BaPt3Ga2 (P6/mmm) was studied in DFT-LDA, where its density equals 13.09 g cm⁻³, its energy above the convex hull of competing phases equals -54 meV per atom and its N(EF) equals 0.31 per eV per atom. Within the study of a defect (r2SCAN, against HSE06's band edges), interstitial H in Cd5ZnO6 (C2/m) is found to have a mid-gap defect formation energy in the most favourable chemical-potential limit of -0.34 eV. Within r²SCAN, Hf7Pd16PtSn8 intermetallic (Fm-3m, cubic) is found to have a density of 12.17 g cm⁻³, an energy above the convex hull of competing phases of 110 meV per atom, an energy of cohesion of 5.11 eV per atom and a N(EF) of 0.29 per eV per atom. ZrSI (Pmmn, orthorhombic) was studied in r2SCAN+rVV10, where its net magnetic moment μ equals 0.00 Bohr magnetons per atom. the barium silver oxide Ba2AgO3 (Immm, orthorhombic) was studied in HSE, where its theoretical Eg (direct) equals 1.31 eV. Within the study of adsorption in HSE06+D4 (starting from r2SCAN's structures), a (010) slab of zinc titanium niobium oxide ZnTiNb2O8 (C2/c, monoclinic) (slab: large) is found to have an OH adsorption energy (HSE06+D4) of 1.88 eV. Within r²SCAN, a (112) slab of cobalt silicide CoSi4 (I4/mmm, tetragonal) (spin polarisation off) is found to have a γ_surf of 1.28 J/m^2. the calcium zinc selenide CaZnSe2 (P-4m2, tetragonal) was studied in r2SCAN+rVV10, without spin-orbit coupling, averaged at 300 K, over all directions, where its avg. mh* equals 1.76 mₑ. A (321) slab of A15 V3Ge was studied in r²SCAN, where its γ_surf equals 2.38 J/m^2. Within r2SCAN+rVV10, the potassium indium telluride KInTe2 (I4/mcm, tetragonal) is found to have a shear modulus of 14 GPa and a Young's modulus E of 34 GPa. Within HSEsol, Ag5SiO4 (Pnnm, orthorhombic) is found to have a mean atomic volume of 13.8 Å³/atom. The V_S⁰ defect in CuAlTeS (Cc, monoclinic) (S-rich conditions) was studied in r2SCAN+rVV10, where its formation energy E_f equals 3.43 eV.